Calculated properties

InCu₆Mg [Amm2, No. 38] by r2SCAN => interband ε2 (0.5 eV) 75, interband ε2 (0.75 eV) 43, interband ε2 (1 eV) 33, interband ε2 (1.25 eV) 22, interband ε2 (1.5 eV) 13, interband ε2 (2 eV) 4.6
Pt₆BaSi₄ [P1, No. 1] by r2SCAN => interband ε2 (3 eV) 12, interband ε2 (5 eV) 7.4
Ti2VSi6 [C222] by r2SCAN => interband ε2 (3 eV) 16, interband ε2 (5 eV) 23
GaRu₆Nb₅ [C2/m, No. 12] by r2SCAN => interband ε2 (0.5 eV) 60, interband ε2 (0.75 eV) 34, interband ε2 (1 eV) 34, interband ε2 (1.25 eV) 36, interband ε2 (1.5 eV) 34, interband ε2 (2 eV) 32
AgCuLa₂ [Pmn2₁, No. 31] by r2SCAN => interband ε2 (0.5 eV) 71, interband ε2 (0.75 eV) 59, interband ε2 (1 eV) 45, interband ε2 (1.25 eV) 42, interband ε2 (1.5 eV) 27, interband ε2 (2 eV) 13
Y2ZrRhPt2Zn3 [Amm2] by r2SCAN => interband ε2 (0.5 eV) 102, interband ε2 (0.75 eV) 61, interband ε2 (1 eV) 42, interband ε2 (1.25 eV) 25, interband ε2 (1.5 eV) 20, interband ε2 (2 eV) 16
Sc2Ag3Ga2 [Cmmm] by r2SCAN => interband ε2 (3 eV) 13, interband ε2 (5 eV) 8.8
InPdDy [P6̄2m, No. 189] by r2SCAN => interband ε2 (3 eV) 11, interband ε2 (5 eV) 7.2
CaMg4Cu2 [P42/mnm] by r2SCAN => interband ε2 (3 eV) 4.7, interband ε2 (5 eV) 2.5
ZnPd₇As₂ [I4/mmm, No. 139] by r2SCAN => interband ε2 (0.5 eV) 70, interband ε2 (0.75 eV) 41, interband ε2 (1 eV) 26, interband ε2 (1.25 eV) 28, interband ε2 (1.5 eV) 29, interband ε2 (2 eV) 16
Mn₄V₅Ti [P4/mmm, No. 123] by r2SCAN => interband ε2 (0.5 eV) 68, interband ε2 (0.75 eV) 43, interband ε2 (1 eV) 24, interband ε2 (1.25 eV) 21, interband ε2 (1.5 eV) 23, interband ε2 (2 eV) 18
Y₅Ca₃S₈ [R3̄m, No. 166] by r2SCAN => interband ε2 (0.5 eV) 30, interband ε2 (0.75 eV) 15, interband ε2 (1 eV) 6.5, interband ε2 (1.25 eV) 2.7, interband ε2 (1.5 eV) 1.4, interband ε2 (2 eV) 1.0
AgCuPd₂ [R3̄m, No. 166] by r2SCAN => interband ε2 (0.5 eV) 29, interband ε2 (0.75 eV) 31, interband ε2 (1 eV) 27, interband ε2 (1.25 eV) 23, interband ε2 (1.5 eV) 20, interband ε2 (2 eV) 16
Y2Ir2Al [C2/c] by r2SCAN => interband ε2 (0.5 eV) 63, interband ε2 (0.75 eV) 42, interband ε2 (1 eV) 33, interband ε2 (1.25 eV) 29, interband ε2 (1.5 eV) 24, interband ε2 (2 eV) 16
In₂Sr₄N [I4₁/amd, No. 141] by r2SCAN => interband ε2 (3 eV) 9.1, interband ε2 (5 eV) 4.3
La₂SrSi₂ [P4/mbm, No. 127] by r2SCAN => interband ε2 (3 eV) 10, interband ε2 (5 eV) 6.9